formula, symmetry, system, functional, remark, ionization potential [eV]
MnCa2Br6, -, "Mn_Ca^0 in a sheet, 27-atom cell", GGA-PBEsol, -, 6.13
orthorhombic Zn5Se2Te3(100), "Imm2, No. 44", 8.3 Å film, GGA-PBEsol, -, 5.38
Ga2SeS, Pm, "sheet, 1 layer", TASK, -, 6.23
orthorhombic ZnCaBaAs2(110), "Cmc2_1, No. 36", 4.2 Å film, r²SCAN, -, 3.37
monoclinic Cd2PbSe3(010), "C2/c, No. 15", 6.2 Å film, GGA-PBEsol, -, 4.47
tetragonal TlNaO2(101), "I4_1/amd, No. 141", 12.8 Å film, LDA, -, 5.02
tetragonal AgDyTe2(001), "P-42_1m, No. 113", 4.7 Å film, r²SCAN, doubtful: the cell isn't fully relaxed, 5.81
orthorhombic Sr2OTe(010), "Cmcm, No. 63", 14.6 Å film, r²SCAN, -, 2.51
NiSn2F6, -, 2D slab, GGA-PBEsol, -, 6.32
monoclinic ZnPSeS2, "C2/m, No. 12", "2D slab, 1 layer", HSE06+D3, -, 6.49
Ca3LaGe2, Pmc21, "(110) surface, 8.5 Å film", GGA-PBEsol, -, 3.25
monoclinic SnSrS2(010), "P2_1/m, No. 11", 4.1 Å film, HSE12s, -, 4.85
trigonal BiInCsH(11-20), "P3m1, No. 156", 7.1 Å film, HSE, -, 3.82
monoclinic SnInI3(001), "C2/m, No. 12", 11.6 Å film, HISS+SOC, -, 5.94
monoclinic Cd6SSe4Te(100), "C2, No. 5", 19.4 Å film, r²SCAN, -, 5.91
monoclinic V2NiO6(001), "C2/c, No. 15", 10.6 Å film, GGA-PBEsol, -, 7.22
tetragonal B4CO4(110), "I-4, No. 82", 16.1 Å film, MVS, -, 7.35
monoclinic Mg3Se2Te(010), "Cc, No. 9", 6.5 Å film, LDA, -, 5.77
double perovskite ReFeCa2O6(010), -, 8.3 Å film, r²SCAN, doubtful, 4.34
monoclinic Sn2Pb5Se7(001), "C2/m, No. 12", 9.5 Å film, GGA-PBEsol, -, 4.56
orthorhombic Ga3In2AsSb4(010), "Imm2, No. 44", 4.4 Å film, GGA-PBEsol, -, 4.70
orthorhombic HgCu2SiS2Se2(110), "Fmm2, No. 42", 13.9 Å film, r²SCAN, -, 5.59
monoclinic CsSbF4(100), "C2, No. 5", 15.1 Å film, mBEEF, -, 7.20
orthorhombic Zn3CdS4(100), "Pmn2_1, No. 31", 9.6 Å film, MS0, -, 6.25